Simulation summary

At the HSE level, LaSnO (lanthanum tin oxide) [P4/nmm, #129] shows an enthalpy of formation of -2.27 eV per atom. According to r²SCAN, Pt9AuSn2 [P4/mmm] (+2% biaxial strain in the (001) plane) has a calculated E_g of 0.00 eV. According to SCAN, the Rh-Cu compound RhCu₆ [R-3m, #166] has an electronic density of states near the Fermi level (within about 0.2 eV) of 0.352 states/eV per atom. According to AM05, the Hf-Co-Cu compound Hf₂Co₂Cu [P4/mbm, #127] has a cell volume per atom of 14.6 Å^3/atom.